DFT results

Within transition-state theory on rev-vdW-DF2//r²SCAN+rVV10, (cyclopentadienyl)tris(dimethylamido)hafnium adsorbed on a full inhibitor layer of 1-hexyne (bound by BuCCH + OH* → C6H9* + H2O; 5.0 per nm²), less one molecule per cell, on non-crystalline HfO2 with 6.7 surface OH groups per square nanometer (1.19 nm² cell, gas at 10 Pa) (remark: not checked against measurements; one patch of a glass that a learned potential made; with estimated vibrations) is found to have a log₁₀ of the equilibrium fractional surface coverage of the undissociated molecule at 250 °C, reactions excluded of -9.5.
Within transition-state theory on rev-vdW-DF2//r²SCAN+rVV10, the reaction Ru(chd)(CO)3 → C9H7O3Ru* + H* (by C-H scission, on the surface's metal atoms; Ru(chd)(CO)3 = tricarbonyl(1,3-cyclohexadiene)ruthenium) at a full inhibitor layer of ethanol (bound by EtOH → C2H5O* + ½ H2; 6.7 per nm²) on bare TiN(100) (1.78 nm² cell, gas at 10 Pa) (remark: not checked against measurements; from a constrained structure, not a true saddle; with estimated vibrations) is found to have a log10 of the reaction probability at 250 °C of -36.9.
The reaction O-H* + SiH2I2 → O-SiHI2* + H2 at a full inhibitor layer of (dimethylamino)trimethylsilane (bound by SiMe3(NMe2) + H* → SiC3H9* + C2H7N; 2.8 per nm²), less one molecule per cell, on non-crystalline SiO2 with 4.1 surface OH groups per square nanometer (1.45 nm² cell) was studied in rev-vdW-DF2//r²SCAN+rVV10 (remark: not checked against measurements; a higher saddle may lie on the way; an unconfirmed saddle; one patch of a glass that a learned potential made; the slab has a lower form), where its TS energy relative to separated reactants equals 1.40 eV, its activation barrier from the adsorbed state equals 1.88 eV and its inhibitor-induced shift in transition-state energy (inhibited minus uninhibited surface, each at its best site) equals 0.70 eV.